Within GGA-PBEsol, a (010) film of AuAg4Sn (about 9 Å thick (on the ordered crystal's own axes)) is found to have a WF of 4.42 eV. Within HSE, the (101) surface plane of SnInCu [P42/mmc] (3.6 Å film) is found to have a computed electronic band gap of 0.00 eV. Within GGA-PBEsol, substitutional zinc on the gold site in CuAuF6 [R-3] (1 in 4) (remark: doubtful: two programs disagree under PBEsol) is found to have a total spin moment per cell of 3 Bohr magnetons and a largest atomic spin magnetic moment of 0.634 Bohr magnetons. Substitutional indium on the germanium site in TaGe2 [P3212] (1 in 18) was studied in GGA-PBEsol, where its electronic density of states near the Fermi level (within about 0.4 eV) equals 0.321 states/eV per atom. Within r2SCAN+SOC, ZnCuIrSr [R3m] is found to have an E_form of -0.24 eV/atom. The (100) surface plane of GaAg2SrSi [I4mm] (8.9 Å film) was studied in r²SCAN, where its computed electronic band gap equals 0.00 eV. Substitutional arsenic on the aluminum site in AlTi2N MAX phase (1 in 8) was studied in r²SCAN, where its electronic density of states near the Fermi level (within about 0.4 eV) equals 0.417 states/eV per atom. Ni3Fe3CoMn [I4mm] was studied in r²SCAN, where its mean atomic volume equals 11.5 Å³/atom. Within rev-vdW-DF2, SnTiSSe3 [Pm] is found to have an electronic density of states near the Fermi level (within about 0.2 eV) of 0.280 states/eV per atom. The (110) surface plane of NbCa2N3 [C2/c] (10.8 Å film) was studied in TPSS (remark: doubtful: it includes the strain energy of another functional's geometry), where its surface energy equals 1.20 J/m2. Within WC, neutral hydrogen at an interstitial site in ZnRuTi2 [P4/mmm] (32-atom cell, from the pure elements) (remark: doubtful: it includes the strain energy of another functional's geometry) is found to have an E_f of -0.04 eV. MnFeCo3PtNi2 [P2/m] was studied in r2SCAN+rVV10 (remark: doubtful: it includes the strain energy of another functional's geometry), where its E_form equals -0.16 eV/atom. Substitutional platinum on the iridium site (4-fold site) in Sn2Ir2Ba [Cmme] (1 in 12) was studied in HSE, where its ΔE_sub equals -0.59 eV. Within rVV10, a neutral silicon vacancy in TaSiTe [P4/nmm] (24-atom cell, from the pure elements) is found to have an E_f of 2.44 eV. Within vdW-DF2, a neutral platinum vacancy (site 3 of 3) in Al3NiPt4Y2 [P-4m2] (30-atom cell, from the pure elements) (remark: doubtful: it includes the strain energy of another functional's geometry) is found to have an E_f of 1.56 eV. PdIr2Y3 [Cmmm] was studied in HSE, where its electronic density of states near the Fermi level (within about 0.4 eV) equals 0.358 states/eV per atom. Within r²SCAN, Pd9Au2Zn [P4/mmm] is found to have an electronic density of states near the Fermi level (within about 0.4 eV) of 0.976 states/eV per atom. A neutral C interstitial in Ge7Si5C2 [R3m] (42-atom cell, from the pure elements) was studied in vdW-DF3-opt2 (remark: doubtful: it includes the strain energy of another functional's geometry), where its E_f equals 2.00 eV. B6P5N [P-62m] was studied in r2SCANh, where its computed electronic band gap equals 0.94 eV. Within r²SCAN, a neutral oxygen vacancy (next to 2 Sc) in ZrSc2Ba3O9 [P-3m1] (30-atom cell) is found to have an electronic density of states near the Fermi level (within about 0.4 eV) of 0.586 states/eV per atom. Within GGA-PBEsol, GaAlBa3GeSi [Cc] is found to have a computed electronic band gap of 0.00 eV. Sn2Ge2RuP4 [P1] was studied in r²SCAN, where its E_form equals -0.18 eV/atom. The (100) surface plane of TaInO4 [Cmmm] (16.9 Å film) was studied in DFT-LDA, where its conduction band minimum below the vacuum level equals 6.44 eV. As substituting for Co in B2 CoGa [Pm-3m] (1 in 16) was studied in r²SCAN, where its electronic density of states near the Fermi level (within about 0.4 eV) equals 0.411 states/eV per atom, its near-E_F spin polarization equals 3.07 %, its total spin moment per cell equals 10.31 Bohr magnetons and its largest atomic spin magnetic moment equals 1.020 Bohr magnetons.